Formula & Space group & Theory & Density of states within about 0.2 eV of the Fermi level [states/eV per atom] \\
\hline
VHf2NbC4 & Cmmm & LDA & 0.414 \\